DFT results

monoclinic ZrO2 [P21/c], Cl on O's site next to Ge on Zr's site, charge 0, spin 1/2, on the O site with 3 Zr at a mean 2.09 Å, about C1 symmetry, nucleus: Zr with 6 O at 2.05 to 2.24 Å and 1 Cl at 2.44 Å, 4.57 Å from the atom with the most spin
functional: r²SCAN on HSE06 geometries
remark: this charge is never the stable one; the isotropic part lacks core polarization; in a test radical the isotropic part was over 25% off the all-electron value
anisotropic component (A∥ − A_iso)/2 of the ⁹¹Zr hyperfine tensor: -2.06 MHz

HfZrO4 [Pc], Ti dopant on a Hf site adjacent to a F dopant on an O site, polar orthorhombic phase, Hf and Zr in alternate (001) planes, charge -1, spin 1, on the O site with 2 Hf and 1 Zr at a mean 2.11 Å, about C1 symmetry, nucleus: Zr with 7 O at 2.05 to 2.26 Å, 3.89 Å from the atom with the most spin
functional: DD-PBE0 on HSE06 geometries
remark: hardly checked against measurements for such a metal; the isotropic part lacks core polarization
anisotropic component (A∥ − A_iso)/2 of the ⁹¹Zr hyperfine tensor: -0.25 MHz